Simulation summary

compound & space group & system & method & remark & result \\
\hline
α-As2Te3 & C2/m & Pd dopant on an As site (PdAs), on the 4i site with 6 Te neighbours at a mean 2.87 Å & r2SCAN+rVV10 with HSE06 band edges & such peaks were too low in GaN; this method missed its lab check on levels & vertical emission energy for radiative hole capture by the 0 state 0.38 eV \\
Al7BN8 & Cm & Mo interstitial (Mo_i), an ordered alloy & r2SCAN with HSE06 band edges & a lower state may be missing; such peaks were too low in GaN & luminescence band maximum for radiative capture of an electron by the defect with charge +1 1.98 eV \\
Ge4SeS3 & P-1 & Sn on S's site, an ordered alloy, on the 2i site with 3 Ge neighbours at a mean 2.43 Å & r2SCAN+rVV10 with HSE06 band edges & a charge may not be stable; such peaks were too low in GaN & vertical emission energy for radiative hole capture by the -1 state 0.57 eV \\
ZrSiO4 & I41/amd & S on O's site & r2SCAN with HSE06 band edges & such peaks were too low in GaN & luminescence band maximum for radiative capture of an electron by the defect with charge +2 2.01 eV \\
GaAl3P4 & P-43m & F dopant on a P site (FP), an ordered alloy & r2SCAN with HSE06 band edges & such peaks were too low in GaN & vertical emission energy for radiative hole capture by the +1 state 0.57 eV \\
3R-MoS2 & R3m & K dopant on a Mo site (KMo) & r2SCAN+rVV10 with HSE06 band edges & such peaks were too low in GaN & vertical emission energy for radiative hole capture by the -2 state 0.79 eV \\
greenockite (CdS) & - & Pd dopant on a Cd site (PdCd) & r2SCAN+rVV10 with HSE06 band edges & such peaks were too low in GaN & luminescence band maximum for radiative capture of an electron by the defect with charge +1 1.19 eV \\
MgZnSe2 & P-4m2 & Na dopant on a Mg site (NaMg), an ordered alloy & r2SCAN+rVV10 with HSE06 band edges + a polaron self-interaction correction & such peaks were too low in GaN; this method missed its lab check on levels & luminescence band maximum for radiative capture of an electron by the defect with charge 0 1.81 eV \\
HfZrO4 & P-1 & Sr dopant on a Zr site (SrZr), an ordered alloy & r2SCAN with HSE06 band edges + a polaron self-interaction correction & a charge may not be stable; such peaks were too low in GaN & luminescence band maximum for radiative capture of an electron by the defect with charge -1 2.68 eV \\